Calculated properties

We ran r2SCAN + Landauer transport on the silicon-containing Σ = 7 (321)[-111] symmetrical tilt boundary in body-centred cubic W (substituting for W, 1.06 solute atoms per nm²) (remark: this method missed its lab check on pure metals' clean boundaries; may not be converged) and found that its increase in resistance-area product over the clean boundary is 0.19 fΩ m², its specific resistance is 1.37 fΩ m², its average probability of electron reflection is 53.2 % and its Landauer conductance per unit cross-sectional area is 0.3894 ×10¹⁵ S/m².